Calculated properties

| Formula | Space group | Theory | net spin moment [Bohr magnetons per atom] |
|---|---|---|---|
| Zr₂Fe₉Si₈ (zirconium iron silicide) | P6/mmm | r2SCAN | 0.00 |
| Ta₂WB₂ (tantalum tungsten boride) | P4/mbm | r2SCAN | 0.00 |